Simulation summary

We ran PBEsol+SOC on AgAlSiS4 [I-4] (-0.5% biaxial strain in the (001) plane) and found that its calculated band-gap energy is 2.7 eV.